Computed values

| compound | system | theory | remark | stable charge state q for E_F anywhere in the In0.5Ga0.5As band gap [e] |
|---|---|---|---|---|
| Si_As near the interface of Al2O3 on In0.5Ga0.5As(001) with As termination | 3.8 Å into the In0.5Ga0.5As from interface 1, the upper As-terminated (001) face of In0.5Ga0.5As against Al2O3 | HSE06 | one site in one model; shallow levels aren't counted | -1 |